DFT results

- CsCl-type RhMn, +2.4% biaxial strain in the (110) plane: CHGNet 0.3.0 (machine-learned potential) (remark: without LO-TO splitting) highest zone-center phonon 121 cm-1
- orthorhombic InAuNiPd [#47], -3% biaxial strain in the (001) plane: HSE03 (remark: without LO-TO splitting) highest zone-center phonon 216 cm-1
- orthorhombic ordered Cs0.25K0.75Cl [#65], +3% biaxial strain in the (010) plane: PET-OMAD-S (machine-learned potential) (remark: without LO-TO splitting) highest zone-center phonon 158 cm-1
- orthorhombic NiZr2Sb [#38]: PBEsol (remark: without LO-TO splitting) highest zone-center phonon 240 cm-1